DFT results

Task: estimate the r2SCAN-D4//ωB97X-D3(BJ) (ωB97X-V for some structures) result for gas-phase silyl group transfer between MoCl$_4$ and SiHCl$_3$ producing Mo(SiCl$_3$)Cl$_3$ and HCl (remark: not checked against measurements).
Answer: 298 K activation enthalpy for the triplet channel measured from the separated-reactant asymptote 135.0 kJ/mol

Q: What does DFT-r2SCAN give for interstitial O in amorphous InGaZnO4 (charge -1, with O bonded to Zn at 1.90 Å, Ga at 1.96 Å, In at 2.63 Å) (remark: a learned potential made the glass)?
A: The q$_{Bader}$ of that O is -0.94 e.

Task: estimate the DFT-HSE06 result for a native O interstitial in bixbyite diindium trioxide (space group No. 206) (charge +1, spin 1/2, about C1 symmetry, nucleus: In with 6 O at 2.13 to 2.25 Å, 4.85 Å from the atom with the most spin) (remark: the isotropic part lacks core polarization).
Answer: isotropic part of the ¹¹⁵In hyperfine interaction -4.25 MHz and b(¹¹⁵In) (A∥ = a + 2b) 0.53 MHz

Task: estimate the ωB97M-V/C-PCM//B3LYP-D4 result for the Si–O bond-breaking reaction of the SiO$_2$ model cluster Si(OSiH$_3$)$_3$-OH with HO$_2$⁻ (O–O bond retained) in water (3 further explicit waters, etchant at 1 mol/L, associative path) (remark: this method missed its lab check).
Answer: free energy of activation ΔG$_{act}$ (25 °C, max. rise from reactants or any prior minimum) 72.1 kJ/mol and common logarithm of the transition-state theory (TST) rate per bond per second in 1 molar etchant at 25 °C 0.2

Task: estimate the transition-state theory on rev-vdW-DF2//r2SCAN+rVV10 result for bis(tert-butylimido)bis(dimethylamido)molybdenum adsorbed on a full inhibitor layer of acetic acid (bound by AcOH → C2H3O* + O* + ½ H2; 3.9 per nm²) on bare Mo(110) (1.54 nm² cell, gas at 10 Pa) (remark: not checked against measurements; with estimated vibrations).
Answer: log₁₀ of the equilibrium fractional surface coverage of the undissociated molecule at 250 °C, reactions excluded -8.7

Q: What does r2SCAN-D4//rev-vdW-DF2 give for the sublimation 1/2 In2(C5H9O2)2(Et)4(s) → InC9H19O2(g) (C5H9O2 has SMILES [O-]CC1CCCO1) (molecular crystal, space group P21/c, 4 formula units per primitive cell, hypothetical packing copied from the Al analogue) (remark: the same calculation in rev-vdW-DF2 missed its lab check on differences between like compounds)?
A: The static sublimation energy without vibrational contributions is 143.2 kJ/mol and the ΔH$_{sub}$(298 K) estimated as ΔE$_{static}$ − 2RT is 138.3 kJ/mol.

Task: estimate the DFT-r2SCAN result for Al substituting for Si at the Σ5 (310)[001] symmetric tilt grain boundary in fluorite CoSi2 (substituting on the most compressed Si site, one solute atom per 0.89 nm²) (remark: not checked against measurements).
Answer: ΔE$_{seg}$ from a substitutional site in bulk CoSi$_2$ (negative = attractive) 0.09 eV

Q: What does rev-vdW-DF2 give for Ni(tmeda)Cl adsorbed on Ni(111) (tmeda: tetramethylethylenediamine) (remark: this method missed its lab check; some starts fell apart, so it may be short-lived)?
A: The ΔE$_f$ (vs. Ni(s), CH$_4$(g), NH$_3$(g), HCl(g), H$_2$(g)) is 3.16 eV.

Q: What does RPBE ΔSCF on r2SCAN+rVV10 geometries give for a Cl atom (bonded to Sn, and to Ni of the surface) of intact adsorbed SnCl4 on NiSi(010) (clean surface, Pnma indexing, b = shortest axis) (coverage 0.89 per nm²) (remark: not checked against measurements; the thin slab distorts; the surface is metastable, as it has a lower form; partly dissociated, with a bond stretched by over 18%; at best metastable, as a reacted form is lower)?
A: The Cl 2p3/2 BE shift (after adding the work function of the surface without adsorbates, reference: Cl attached to Sn in SnCl$_4$ vapor) is -3.07 eV.

Q: What does r2SCAN+rVV10 give for the etch step ClF(g) → Cl (on the site's own Si) + F (on the site's own Si), with the surface's Si-Si (the named bond) and Si-F parted (the first reaction of ClF near the Si-Si back bond of (*Si)3SiF) on Si(111), with one F on each top Si atom (1.15 nm² cell) (remark: this method missed its lab check on barriers; another bond may react more easily)?
A: The ΔE‡ relative to the adsorbed state is 0.47 eV, the E$_{TS}$ relative to the separated reactants is 0.29 eV, the reverse reaction barrier is 4.30 eV and the overall barrier height, max(E$_j$ − E$_i$) for state j after state i is 0.47 eV.

Task: estimate the ωB97M-V//ωB97X-D3(BJ) result for the breakup of the free negative ion Co(O)H$_2$⁻ into Co(O)H⁻ and H fragments (remark: not checked against measurements; unsure, as CCSD(T) disagrees; the double hybrid and the other functionals disagree; a ground state's spin is unsure).
Answer: dissociation energy (T = 0 K) 1.62 eV

Q: What does RPBE//rev-vdW-DF2 give for MoBr$_4$ on a tetragonal MoSi$_2$(110) surface terminated by both Mo and Si atoms (remark: the same calculation in rev-vdW-DF2 missed its lab check on binding energies)?
A: The harmonic Gibbs free energy of adsorption at 10 Pa and 200 °C is -1.87 eV, the harmonic Gibbs free energy of adsorption at 10 Pa and 300 °C is -1.57 eV and the harmonic Gibbs free energy of adsorption at 10 Pa and 400 °C is -1.28 eV.

Task: estimate the PBE0-D3(BJ)/SMD//B3LYP-D4 result for Si-H bond cleavage in Si(SiH$_3$)$_3$-H (Si cluster model) by aqueous NH$_3$ (3 further explicit waters, etchant at 1 mol/L, an alternative to the lowest path found, direct path with no adduct) (remark: this method missed its lab check).
Answer: free energy of activation ΔG$_{act}$ (25 °C, max. rise from reactants or any prior minimum) 158.3 kJ/mol

Task: estimate the binary-encounter-Bethe (BEB) theory on Hartree-Fock orbitals with an ωB97M-V threshold result for gaseous GeMeF2 (name: difluoro(methyl)germanium) (remark: not checked against measurements).
Answer: total electron impact ionisation cross-section at 10 eV 0.0463 Å², total electron impact ionisation cross-section at 12 eV 0.214 Å², total electron impact ionisation cross-section at 15 eV 0.494 Å², total electron impact ionisation cross-section at 20 eV 1.62 Å², total electron impact ionisation cross-section at 30 eV 4.00 Å² and total electron impact ionisation cross-section at 50 eV 6.30 Å²

Task: estimate the scalar-relativistic PBE0 result for the O–Si pair (neutral atoms, isolated) (lowest electronic state found, head-on collision, by centre-of-mass energy) (remark: not checked against measurements).
Answer: r$_{min}$ at 1 eV 1.137 Å, r$_{min}$ at 3 eV 1.111 Å, r$_{min}$ at 10 eV 1.042 Å, r$_{min}$ at 30 eV 0.925 Å, r$_{min}$ at 100 eV 0.727 Å and r$_{min}$ at 300 eV 0.4986 Å

Q: What does DFT-HSE06 give for fluorine interstitial (F_i) in amorphous Ga-Zn oxide with Ga:Zn = 5:1 (at a site where it rests at charge -1 as a fluoride ion, with F bonded to Ga at 1.95 Å, Zn at 2.02 Å, Fermi level at the conduction band minimum, against ½F2) (remark: a learned potential made the glass; not checked against measurements; one site in one model)?
A: The energy of formation for charge state -1 is -3.87 eV.

Q: What does DFT (LDA) give for wurtzite Ga$_{0.75}$Sc$_{0.25}$N with oxygen substituted on 12.5% of anion sites and a compensating cation-vacancy concentration of 4.17% of cation sites (stress-free, one quasi-random Ga34Sc12N42O6 cell) (remark: the same calculation in r2SCAN+rVV10 missed its lab check)?
A: The electronic dielectric constant in the basal plane is 5.71 and the extraordinary component of the high-frequency dielectric tensor, E ∥ c is 5.75.

Q: What does r2SCAN+rVV10 give for a freestanding (111)-oriented monoclinic ZrO$_2$ (P21/c) thin film with a thickness of 5 cation layers (with 1 HCl taken up on each face per 49 Å² cell) (remark: not checked against measurements)?
A: The effective coordination number (ECoN) of cation layer 1, counted from the surface (average of the two surfaces) is 5.9, the effective coordination number (ECoN) of cation layer 2, counted from the surface (average of the two surfaces) is 6.6 and the effective coordination number (ECoN) of cation layer 3, counted from the surface (average of the two surfaces) is 6.7.

Task: estimate the r2SCAN with spin–orbit coupling result for C15 KBi$_2$ (r2SCAN structure) (remark: without dispersion, so weakly bound layers or chains may lie too far apart).
Answer: ballistic conductance per unit area across the (001) plane 0.355 ×10¹⁵ S/m², ballistic conductance per unit area across the (110) plane 0.360 ×10¹⁵ S/m² and ballistic conductance per unit area across the (111) plane 0.337 ×10¹⁵ S/m²

Task: estimate the optB88-vdW//rev-vdW-DF2 result for the reaction Rh(chd)* + O* → Rh(cyclo[CH2CHCHCHCHCH])* + OH* on Rh(211) (chd: 1,3-cyclohexadiene) (remark: this method puts whole depositions too far uphill).
Answer: reaction energy with each species adsorbed separately -0.49 eV

Q: What does ωB97M-V//ωB97X-D3(BJ) give for the gas-phase dissociation BaMe2⁺ → BaMe + CH3⁺ (remark: not checked against measurements)?
A: The dissociation energy (T = 0 K) is 5.59 eV.

Q: What does DFT-r2SCAN give for the O–Si complex (O$_{i}$–Si$_{Al}$) in alpha-aluminum(III) oxide (charge +1)?
A: The net Bader charge of one aluminum atom located 3.3 Å from the centre of the defect is 2.51 e.

Q: What does DFT-r2SCAN give for In migration by the vacancy mechanism in CuAl2 (space group I4/mcm) (on Al's site, paired with a vacancy of Al, rich limits set by the pure elements or spontaneous vacancies, ignoring other compounds) (remark: this method missed its lab check; diffusion in real samples may be far faster)?
A: The Q with thermal equilibrium vacancies (Cu-rich limit) is 1.61 eV and the Q with thermal equilibrium vacancies (Al-rich limit) is 1.85 eV.

Task: estimate the r2SCAN+rVV10 result for the reaction Hf(NMe2)4 → HfC8H24N4(H)* (in which the surface's O-H bond parts, with what it took from the surface in brackets; Hf(NMe2)4 = tetrakis(dimethylamido)hafnium) at a full inhibitor layer of (dimethylamino)trimethylsilane (bound by SiMe3(NMe2) + H* → SiC3H9* + C2H7N; 2.5 per nm²) on amorphous HfO$_2$ with 6.7 OH/nm² (1.19 nm² cell) (remark: not checked against measurements; one patch of a glass that a learned potential made).
Answer: apparent activation energy relative to the separated reactants -0.57 eV, ΔE‡ (from the adsorbed state) 0.37 eV and shift of the transition-state energy by the inhibitor, inhibited less uninhibited surface, each at its best site 1.88 eV

Task: estimate the DFT-HSE06 result for Cu on In's site in zinc-blende InSb (space group F-43m) (remark: this charge state isn't settled).
Answer: nearest-neighbour Cu–Sb distance, charge state 0 2.55 Å, displacement of Cu from the lattice site in charge state 0 0.06 Å, nearest-neighbour Cu–Sb distance, charge state -1 2.56 Å, displacement of Cu from the lattice site in charge state -1 0.06 Å, nearest-neighbour Cu–Sb distance, charge state -2 2.56 Å and displacement of Cu from the lattice site in charge state -2 0.07 Å

Q: What does DFT-r2SCAN give for CrB-type ZrNi (r2SCAN structure, axes a < c < b) (remark: the lattice has imaginary phonons at 295 K in one or more functionals)?
A: The ballistic conductance per unit area across the (001) plane is 0.400 ×10¹⁵ S/m², the ballistic conductance per unit area across the (100) plane is 0.542 ×10¹⁵ S/m², the ballistic conductance per unit area across the (010) plane is 0.450 ×10¹⁵ S/m², the ballistic conductance per unit area across the (110) plane is 0.538 ×10¹⁵ S/m², the ballistic conductance per unit area across the (101) plane is 0.518 ×10¹⁵ S/m² and the ballistic conductance per unit area across the (011) plane is 0.404 ×10¹⁵ S/m².

Task: estimate the r2SCAN-D4//ωB97X-D3(BJ) result for the gas-phase dissociative electron attachment e⁻ + MgCl(OEt) → MgCl + OEt⁻ (remark: not checked against measurements).
Answer: thermochemical onset at 0 K 2.24 eV

Task: estimate the r2SCAN-D4//ωB97X-D3(BJ) result for gaseous SbO2F (name: fluorodioxoantimony) (remark: not checked against measurements).
Answer: vertical ionization energy 11.65 eV, first adiabatic ionization energy 11.38 eV, VEA 2.06 eV, adiabatic electron affinity 3.49 eV and vertical detachment energy (VDE) of the anion 4.04 eV

Q: What does DFT-HSE06 give for monoclinic (P21/c) Hf0.5Zr0.5O2 with S on 6.25% of the anion sites (stress-free, one quasi-random Hf16Zr16O60S4 cell) (remark: not checked against measurements)?
A: The shortest pseudocubic lattice parameter is 5.194 Å, the intermediate axis length of the pseudocubic unit cell is 5.242 Å and the max(a$_{pc}$, b$_{pc}$, c$_{pc}$) is 5.283 Å.

Task: estimate the DFT-r2SCAN result for an O atom (bonded to 4 Zn; 3.30 Å from the defect) at interstitial H (charge -1; as a hydroxyl; nearest metals Zn at 2.4 Å, Zn at 2.4 Å, Zn at 2.6 Å, Zn at 2.8 Å and Zn at 2.9 Å) in amorphous In-Zn-O with In:Zn = 1:5 (remark: not checked against measurements; a learned potential made the glass; it may ionize in a larger cell; metals trap two of the electrons, and in HSE06 such forms are almost never as stable as charge +1; includes a lasting rearrangement of the glass; without the cell's charged background, about 0.2 eV higher per unit of positive charge; with the core hole its sign may differ).
Answer: ΔE$_B$(O 1s, initial state) with respect to the pristine-film O average 0.39 eV and initial-state O 1s core-level binding energy shift relative to the same atom in the defect-free structure 0.25 eV

Q: What does PBEsol ΔSCF on r2SCAN+rVV10 geometries give for an I atom (bonded to C, and to 2 Cu of the surface) of intact adsorbed CH3I on adsorbate-free Cu(111) (coverage 1.14 per nm²) (remark: not checked against measurements)?
A: The I 3d5/2 BE shift (after adding the work function of the surface without adsorbates, reference: I attached to C in CH$_3$I vapor) is -1.32 eV.

Task: estimate the ωB97M-V//ωB97X-D3(BJ) result for the dissociative (e, 2e) ionisation of an isolated Cu(allyl) molecule into a singly charged copper cation and neutral allyl (remark: not checked against measurements).
Answer: thermochemical onset at 0 K 9.49 eV